## TiAl2 (space group #65), neutral Ti(Al) center (site 1 of 3), 36-atom cell, Ti-rich
DFT-PBE results
formation enthalpy: 0.0 eV

## Sn4S5Se3 (space group #1), neutral V(S) center (site 5 of 5), 24-atom cell, from the pure elements
PBE+D3(BJ) results
formation enthalpy: 1.7 eV

## Mg3ZnF8 (space group #71), neutral V(F) center (site 2 of 3), 36-atom cell, from the pure elements
SevenNet-l3i5+D3(BJ) (machine-learned potential) results
formation enthalpy: 6.2 eV

## Nb2CAs MAX phase, neutral V(As) center, 32-atom cell, from the pure elements
DFT-PBEsol results
formation enthalpy: 2.5 eV

## Ca2Mg4AsN3 (space group Cm), neutral Li interstitial, 50-atom cell, from the pure elements
DFT-r2SCAN results
remark: doubtful: it includes the strain energy of another functional's geometry
formation enthalpy: 0.8 eV

## IrCoCu2Al4 (space group #35), neutral Ir(Cu) center, 32-atom cell, from the pure elements
DFT-PBE results
formation enthalpy: -0.4 eV

## W2MoSi6 (space group C222), neutral W vacancy, 36-atom cell, from the pure elements
DFT-PBE results
remark: doubtful: it includes the strain energy of another functional's geometry
formation enthalpy: 2.2 eV

## CuAu-I InAlAs2, neutral V(As) center, under +2% of biaxial strain in the (001) plane, 32-atom cell, from the pure elements
SevenNet-l3i5+D3(BJ) (machine-learned potential) results
formation enthalpy: 2.6 eV

## cubic SnP, neutral V(P) center, 32-atom cell, P-rich
revPBE results
remark: doubtful: it includes the strain energy of another functional's geometry
formation enthalpy: 0.7 eV

## Mo2S3Se (space group #156), neutral S(Mo) center (next to 6 S), 24-atom cell, from the pure elements
vdW-DF-C09 results
remark: doubtful: it includes the strain energy of another functional's geometry
formation enthalpy: 6.1 eV

## GaAl2N3 (space group #156), neutral V(N) center (site 4 of 6), 48-atom cell, from the pure elements
PBEsol+D3 results
remark: doubtful: it includes the strain energy of another functional's geometry
formation enthalpy: 6.3 eV

## CuPt-ordered Ga2PAs, neutral P(As) center, 28-atom cell, from the pure elements
DFT-r2SCAN results
remark: doubtful: it includes the strain energy of another functional's geometry
formation enthalpy: -0.1 eV